DFT results

We ran HSE06 on the (Be(Ga)–Li(i)) defect complex in monoclinic Ga2O3 (charge +1, spin 1/2, on the Ga site with 4 O at a mean 1.84 Å, about Cs symmetry, nucleus: Be with 3 O at 1.56 to 1.58 Å and 1 Li at 2.34 Å, part of the defect, 2.74 Å from the atom with the most spin) and found that its A_iso(⁹Be) is 0.40 MHz, its ⁹Be dipolar HFC constant A_dip (A∥ = A_iso + 2A_dip) is -0.43 MHz, its ⁹Be quadrupole coupling constant is 2.06 MHz, its ηQ is 0.24, its local spin population from Voronoi analysis is -0.003 electrons and its PAW-sphere p spin population of the atom is -0.002 electrons.